Computed values

crystal  space group  method  formation energy from the elements [eV per atom]
In4PAs3  #38  PBEsol  -0.19